Computed values

We ran r2SCAN shifted to the HSE06 gap on K<sub>3</sub>GeF<sub>7</sub> (P4/mbm) and found that its energy at which direct absorption first reaches 1 per micrometre is 7.33 eV, its calculated absorption onset relative to the band gap is 0.12 eV, its energy at which direct absorption first reaches 10 per micrometre is 9.80 eV, its α<sub>dir</sub>(589 nm) is 0.00 per μm and its ideal solar cell efficiency for a 0.5 μm thick absorber with direct absorption only is 0.0 %.